Calculations on Ag2NiPd (Pmmm, #47) ((010) biaxial strain, ε = -0.8%) with SevenNet-l3i5 (machine-learned potential) yield an E_strain of 0.943 meV atom⁻¹ and an average in-plane stress (tensile positive) of -1.221 GPa.
Calculations on Ni7PtSi8 (Cm, #8) (-1.5% axial strain in the [010] direction) with DFT-PBE (remark: doubtful) yield an E_strain of 0.957 meV atom⁻¹.
With PET-OMat-S (machine-learned potential), we obtain for CuGaInO4 (R3m, #160) (uniaxially strained by +1.5% along [11-20], zero transverse strain) an E_strain of 1.572 meV atom⁻¹ and a σ (uniaxial, tension positive) of 2.802 GPa.
With DFT-PBE, we obtain for SiO2 (P6222) (-0.75% uniaxial strain along [0001]) an E_strain of 0.256 meV atom⁻¹ and a σ (uniaxial, tension positive) of -0.733 GPa.
With DFT-PBE, we obtain for GeHf3O8 (P-43m, #215) ((111) biaxial strain, ε = +1%) an E_strain of 1.910 meV atom⁻¹ and an average in-plane stress (tensile positive) of 3.029 GPa.
Calculations on Li3PS4 (I-42m) (+2% uniaxial strain along [110], other dimensions held) with RPBE+D3 yield an E_strain of 0.882 meV atom⁻¹ and a σ (uniaxial, tension positive) of 0.984 GPa.
Calculations on GaIn3SSe3 (P3m1, #156) ((0001) biaxial strain, ε = +1%) with PBE+D3(BJ) yield an E_strain of 1.372 meV atom⁻¹ and an average in-plane stress (tensile positive) of 0.808 GPa.
Calculations on Mo2Ta (Fmmm, #69) (under biaxial strain of +1.5% in the (001) plane, other dimensions fixed) with MACE-MPA-0 (machine-learned potential) yield an E_strain of 14.18 meV atom⁻¹ and an average in-plane stress (tensile positive) of 8.639 GPa.